DFT results

## ScRhNiIn in F-43m
HSE06 results
lowest optical phonon frequency at Γ (imaginary shown as negative): 128.7 cm-1

## trigonal ordered Rb0.5Na0.5ZnSb in P-3m1
GAM results
electron effective mass: 0.03 mₑ